hydrogen interstitial near the heterointerface of an amorphous HfO2 film on amorphous Al2O3, 1.9 Å deep in the amorphous Al2O3 measured from interface #2, number of bonds: 1 to O for charge +1 e, 2 to Hf for charge -1 e by HISS (remark: one site in one model; a metastable level in HSE06; the H stays a proton, with its electrons on the stack's own atoms; its depth differs with its charge; the same calculation in HSE06 missed its lab check) => trap energy E_T − E_V for the 0/-1 transition, with respect to the a-HfO2 valence band 2.90 eV
hydrogen interstitial near the heterointerface of an amorphous HfO2 film on amorphous SiO2, 4.0 Å deep in the amorphous HfO2 measured from interface #2, number of bonds: 1 to O for charge +1 e, 3 to Hf for charge -1 e by TASK (remark: one site in one model; its depth differs with its charge; the same calculation in HSE06 missed its lab check) => trap energy E_T − E_V for the +1/-1 transition, with respect to the a-HfO2 valence band 3.42 eV